First-principles data

Task: estimate the PBEsol result for AgHg2InSe4 in I-42m, No. 121 (remark: doubtful).
Answer: mean lattice thermal conductivity at 300 K 0.924 W/(m K), lattice thermal conductivity across the c axis at 300 K 0.962 W/(m K), lattice thermal conductivity along the c axis at 300 K 0.849 W/(m K) and mean lattice thermal conductivity at 300 K with a single isotope of each element 0.926 W/(m K)